Calculated properties

At the r2SCAN+rVV10 level, CO adsorbed on germanium (100)-(2×1) with one OH and one H on every dimer, the OH groups lined up on the same side of the row (adsorbed as the whole molecule, 0.78 per square nanometre) (remark: not checked against measurements; at best metastable, as a reacted form is lower in r2SCAN+rVV10) shows an adsorption energy (negative if bound) of -0.22 eV.
At the scalar-relativistic ωB97M-V level, a free pair of neutral boron and strontium atoms (lowest-energy state found, with respect to the isolated atoms) (remark: not checked against measurements) shows an interaction energy (0.4 Å apart) of 827.6 eV, an interaction energy (0.45 Å apart) of 601.8 eV, an interaction energy (0.5 Å apart) of 448.3 eV, an interaction energy (0.6 Å apart) of 266.1 eV, an interaction energy (0.7 Å apart) of 168.0 eV and an interaction energy (0.8 Å apart) of 107.6 eV.
According to r2SCAN, wurtzite-structure AlN containing 8.33 at.% calcium and 8.33 at.% silicon relative to total cations ((0001) epitaxial film, +1% biaxial strain, alloy modeled by one Al40Ca4Si4N48 SQS) (remark: the same calculation in r2SCAN+rVV10 missed its lab check) has an optical permittivity perpendicular to c of 4.36 and an optical permittivity along c of 4.51.
At the ωB97X-D3(BJ) level, gaseous Al(vinyl)3⁻ (doublet, anion of: trivinylaluminium) shows a Hirshfeld charge on the Al atom of 0.16 e, a Hirshfeld charge on each vinyl ligand of -0.39 e, a Hirshfeld spin population on the Al atom of 0.67 and a Hirshfeld spin population on each vinyl ligand of 0.11.
According to ωB97X-D3(BJ), gaseous CHCl=CHCl⁺ (doublet, cation of: (Z)-1,2-dichloroethylene) (remark: the ion is twisted about the double bond) has a Hirshfeld charge on each Cl atom of 0.28 e, a Hirshfeld charge on each CH group of 0.21 e, a Hirshfeld spin population on each Cl atom of 0.23 and a Hirshfeld spin population on each CH group of 0.26.
At the scalar-relativistic LDA level, an isolated pair of neutral Li and O atoms (lowest electronic state found, relative to the separate atoms) (remark: not checked against measurements) shows an interaction energy (0.25 Å apart) of 394.7 eV, an interaction energy (0.3 Å apart) of 257.7 eV, an interaction energy (0.35 Å apart) of 173.8 eV, an interaction energy (0.4 Å apart) of 120.9 eV, an interaction energy (0.45 Å apart) of 86.65 eV and an interaction energy (0.5 Å apart) of 64.04 eV.
At the PBEsol level, a 6-atom palladium cluster supported on bare β-Mo2N(001) (most stable isomer lying flat on the surface) shows a shortest Pd-Pd distance within the cluster of 2.64 Å, a shortest distance to a surface N atom of 2.18 Å, a net Bader charge on the cluster of -2.03 e, a net Hirshfeld spin moment on the cluster of 0.0 μB and an adhesion energy against the free cluster frozen in this shape (positive if bound) of 17.84 eV.
At the rev-vdW-DF2 level, Zr2Al3 (space group No. 43) (remark: not checked against measurements) shows a harmonic free energy of formation at 200 °C of -0.495 eV/atom, a harmonic free energy of formation at 300 °C of -0.489 eV/atom and a harmonic free energy of formation at 400 °C of -0.483 eV/atom.
At the DD-PBE0 on HSE06 geometries level, an indium vacancy paired with titanium at the indium position in bixbyite In2O3 (space group No. 206) (defect charge -1, S = 1/2, In positions (6 × O, d_avg = 2.18 Å) and (6 × O, d_avg = 2.19 Å), ~C1 point symmetry) (remark: this charge is never the stable one) shows a net spin on all the In atoms of -0.02 electrons, a net spin on all the O atoms of 1.02 electrons and a net spin on all the Ti atoms of 0.00 electrons.
According to r2SCAN+rVV10, a bilayer of MoSSe (Se-Mo-S from the bottom) on MoSe2 in AbA BcB stacking (sites lettered from the bottom, anions in capitals, strained to a common lattice) (remark: not checked against measurements) has a valence band maximum relative to the vacuum above (at Γ) of -6.040 eV, a share of the valence band maximum on layer 1 from the bottom of 19 %, a share of the valence band maximum on layer 2 from the bottom of 81 %, a conduction band minimum relative to the vacuum above (at K) of -4.727 eV, a share of the conduction band minimum on layer 1 from the bottom of 0.00 % and a share of the conduction band minimum on layer 2 from the bottom of 100 %.
According to PBEsol + dilute-defect thermodynamics with r2SCAN vibrations, a rhodium vacancy in Rh2Si (space group No. 62) (4-fold Wyckoff position with site symmetry .m., lowest-energy such configuration found) (remark: the same calculation in r2SCAN missed its lab check on diffusion in compounds) has a log10 of the equilibrium concentration per lattice site at 400 °C (stoichiometric crystal) of -11.6, a log10 of the equilibrium concentration per lattice site at 400 °C (0.2 at.% excess Rh) of -14.5 and a log10 of the equilibrium concentration per lattice site at 400 °C (0.2 at.% excess Si) of -6.7.
At the rev-vdW-DF2 level, the band of the symmetric Si-N stretch of N bonded to two C and Si (one mode per cell) at the reacting site after the step O-H* + SiMe2(NMe2)2 → O-SiMe(NMe2)2* + CH4 on alpha-cristobalite SiO2 (101) surface carrying 4.9 × 10¹⁴ single silanols/cm² (computational cell 1.6 nm² in area) (remark: not checked against measurements; the product may have lower forms; less sure, as it couples to atoms that were held) shows an infrared intensity (per cell, field normal to the surface) of 0.0 km/mol.
At the r2SCAN+rVV10 level, one Cl2 molecule in H-containing amorphous SiOCN (11 at.% H, simulated as Si40O40N18C10H14) (static geometry at the minimum-energy site of one simulation cell, centre 2.9 Å from the closest atom of the guest-free glass, closest contact Cl···N = 2.62 Å) (remark: the glass is a bond-switching model; for the intact gas, which may also react with the glass) shows a harmonic wavenumber of the guest with the glass held still (highest mode) of 440 cm-1, a harmonic wavenumber of the guest with the glass held still (2nd highest mode) of 140 cm-1, a harmonic wavenumber of the guest with the glass held still (3rd highest mode) of 130 cm-1, a harmonic wavenumber of the guest with the glass held still (4th highest mode) of 90 cm-1, a harmonic wavenumber of the guest with the glass held still (5th highest mode) of 60 cm-1 and a harmonic wavenumber of the guest with the glass held still (6th highest mode) of 50 cm-1.
At the HSE06 (partly with r2SCAN force constants) + T-matrix and Boltzmann transport level, lithium at the carbon position in 4H-SiC (4H, C k site, -1 charge state, off-center Li, resembling a vacancy–interstitial pair, free-carrier scattering neglected, defect concentration 1×10²⁰ cm⁻³) (remark: the same calculation in r2SCAN missed its lab check on dopants that give free carriers; the defect's scattering is probably a little low; from a small supercell, whose images affect the defect strongly) shows a mean phonon-defect scattering rate from the force-constant change alone (2 THz) of 0.40 ns⁻¹, a mean phonon-defect scattering rate from the force-constant change alone (3 THz) of 2.2 ns⁻¹, a mean phonon-defect scattering rate from the force-constant change alone (4 THz) of 8.0 ns⁻¹, a mean phonon-defect scattering rate from the force-constant change alone (6 THz) of 93 ns⁻¹, a mean phonon-defect scattering rate from the force-constant change alone (8 THz) of 200 ns⁻¹ and a mean phonon-defect scattering rate from the force-constant change alone (12 THz) of 200 ns⁻¹.
At the r2SCAN level, iron at the aluminum position in AlAs (neutral defect with 5 unpaired electrons) shows a distance from Fe to As (the 4 nearest As) of 2.44 Å and a stretching force constant between Fe and As (the 4 nearest As) of 5.3 eV/Å².
According to transition-state theory with Eckart tunneling on ωB97M-V//ωB97X-D3(BJ), the gas-phase silylation reaction CuCl + Si2Cl6 → Cu(SiCl3) + SiCl4 (remark: not checked against measurements; overstated, as the saddle lies below the reactants) has a log10 of the rate constant in cm³ molecule⁻¹ s⁻¹ (100 °C, high-pressure limit) of -14.5, a log10 of the rate constant in cm³ molecule⁻¹ s⁻¹ (200 °C, high-pressure limit) of -14.4, a log10 of the rate constant in cm³ molecule⁻¹ s⁻¹ (300 °C, high-pressure limit) of -14.3 and a log10 of the rate constant in cm³ molecule⁻¹ s⁻¹ (400 °C, high-pressure limit) of -14.2.
At the B2GP-PLYP-D3(BJ)//ωB97X-D3(BJ) level, gaseous CCl2BrI (name: bromodichloroiodomethane) (remark: not checked against measurements; spin-contaminated) shows an anion vertical detachment energy of 2.91 eV.
At the r2SCAN+rVV10//rev-vdW-DF2 level, the loss of one H atom from adsorbed CH3C(N)NH to the Co(0001) surface, leaving CH3C(N)N* and H* (remark: not checked against measurements) shows a reaction energy (each species adsorbed separately) of 0.27 eV.
According to ωB97M-V/SMD//B3LYP-D4, the second transition state in the aqueous cleavage of the Si-C bond of Si(OH)3-CH2Cl (a cluster model of a low-k film, as made or after a plasma) by HF2⁻ (3 further explicit waters, etchant at 1 mol/L, associative path; at this point: Si-C breaks and 3 H transfers) has a Si-C Wiberg bond order (bond to the leaving group) of 0.16, an intrinsic atomic orbital charge on the central Si of 1.94 e and an intrinsic atomic orbital charge on the leaving C of -0.78 e.
According to HSE06 on r2SCAN+rVV10 geometries, the 180° domain wall on (100) in polar orthorhombic (Pca21) ZrO2 (with the tetragonal pattern reversed and the polar layers in register) (remark: not checked against measurements) has a calculated band gap (of a single domain, on the supercell's k-mesh) of 5.52 eV, a calculated band gap (with the walls, on the supercell's k-mesh) of 5.28 eV, a valence band edge relative to a single domain's of 0.15 eV and a conduction band edge relative to a single domain's of -0.09 eV.
According to LC-ωPBE-D3(BJ)/SMD//B3LYP-D4 with no outer waters, the aqueous conversion of [Hf(HO2)2(O2)(OH)2]²⁻ (distorted pentagonal bipyramidal, singlet, ligand bound by 4 O and 1 OH, protonated at O and coordinated O) to [Hf(HO2)(O2)2(OH)]²⁻ (pentagonal bipyramidal, singlet, ligand bound by 5 O and 1 OH, protonated at coordinated O) (balanced by liquid water; ligand, in any protonation state: peroxide) (remark: not checked against measurements) has a standard Gibbs energy change at 25 °C of -1.4 kJ/mol.
According to HSE06, ZrO2 in the monoclinic P21/c phase with cation-site fractions of 3.12% La and 3.12% Al and a compensating O-site vacancy fraction of 1.56% (zero pressure, one Zr30LaAlO63 SQS) (remark: not checked against measurements) has a calculated band gap (counting any defect levels) of 4.99 eV.
At the PBEsol level, wurtzite-structure GaN containing 16.7 at.% beryllium and 16.7 at.% tin relative to total cations (zero stress, single Ga32Be8Sn8N48 SQS, lowest-energy unconstrained switching path found, 48 f.u. reversed) (remark: not checked against measurements) shows a switching barrier of 95.5 meV per formula unit.
According to r2SCAN+rVV10, tetrakis(tert-butoxo)hafnium adsorbed on a full inhibitor layer of butanethiol (bound by BuSH + OH* → C4H9S* + H2O; 3.3 per nm²) on a-HfO2 (6.7 OH/nm²) (1.19 nm² of surface per supercell) (remark: crowded by its periodic images; one patch of a glass that a learned potential made) has a shortest distance from the molecule's H to an inhibitor's H of 2.13 Å, a height of the precursor's Hf above the undisturbed layer's top heavy atom of 1.5 Å and a net Bader charge of the adsorbed molecule of 0.01 e.
According to ωB97X-D3(BJ), the ligand-exchange pathway from AlF3 + Al(C2H5)3 to Al(C2H5)F2 + Al(C2H5)2F in the gas phase has a reaction entropy at 298 K and 1 bar of 25.4 J/(mol K) and a zero-point contribution to the reaction enthalpy of 1.8 kJ/mol.
At the PBEsol level, Cu_Ir at the 1/2⟨110⟩ edge dislocation in Ir (space group No. 225) (slip vector 1/2⟨110⟩ on (111), line sense along ⟨112⟩, one defect per 9.4 Å of dislocation length) (remark: the same calculation in r2SCAN missed its lab check in other metals) shows a binding energy to the dislocation (positive if they attract) of 0.59 eV.
At the DD-PBE0 level, hydrogen interstitial in low-density a-InGaZnO4 with a density of 4.75 g cm⁻³ (remark: a learned potential made the glass; not checked against measurements; some of its traps are shallow in r2SCAN, and may ionise in a larger cell) shows a standard deviation over sites of the energy as a hydroxyl beside two trapped electrons less that as a hydride (charge -1) of 0.47 eV.
According to r2SCAN with semicore states, an In atom (bonded to 6 O at 2.12 to 2.35 Å) in non-crystalline In–Ga–Zn oxide with [In]:[Ga]:[Zn] = 2:1:3 (melt-quench model no. 1, without defects) (remark: such values missed their lab check, which had only other elements; a learned potential made the glass) has a quadrupole coupling C_Q of ¹¹⁵In of 256 MHz.
At the optB88-vdW//rev-vdW-DF2 level, atomic H adsorbed on Rh(111) precovered with 11.9 O per nm² (1.01 nm² cell) (remark: the same calculation in rev-vdW-DF2 missed its lab check on clean surfaces) shows a formation energy (against H2(g)) of -0.07 eV and a change in adsorption energy from the clean surface (positive if weaker) of 0.39 eV.
According to PBEsol on r2SCAN geometries, interstitial H (2.3 Å into the amorphous SiO2 from the electrode's outer plane; nearest its centre are H at 0.0 Å, O at 1.0 Å and O at 1.9 Å) in a stack of a-HfO2/a-SiO2 capacitor with TiN(001) top and bottom electrodes and an extra 1.7 O atoms per nm² (remark: atoms' shifts narrowly missed their lab check; one small model of the interface) has an initial-state O 1s binding-energy shift caused by the defect (one atom 2.7 Å from the defect's centre) of 0.09 eV, an initial-state Si 2p binding-energy shift caused by the defect (one atom 2.8 Å from the defect's centre) of 0.08 eV, an initial-state N 1s binding-energy shift caused by the defect (one atom 3.0 Å from the defect's centre) of 0.06 eV, an initial-state Ti 2p binding-energy shift caused by the defect (one atom 3.0 Å from the defect's centre) of -0.02 eV, an initial-state O 1s binding-energy shift caused by the defect (one atom 3.1 Å from the defect's centre) of 0.05 eV and an initial-state O 1s binding-energy shift caused by the defect (one atom 3.2 Å from the defect's centre) of 0.30 eV.
According to r2SCAN, Ce-alloyed polar Pca2₁ ZrO2 with Ce on 12.5% of cation sites (film orientation (111), biaxial strain +2%, alloy model: one Zr28Ce4O64 SQS, domain state: single, tensor axes: 1 = long axis, 3 = P direction from the fluorite reference) (remark: not checked against measurements) has a piezoelectric constant d33,f of a clamped film (along its normal) of -1.03 pm/V.
According to rev-vdW-DF2, Pd_ad on free-standing monolayer PdSe2 (pentagonal) (remark: not checked against measurements) has a formation energy when neutral (from fcc Pd) of 1.37 eV, a formation energy when neutral (Se-rich) of 1.75 eV and a formation energy when neutral (Pd-rich) of 1.37 eV.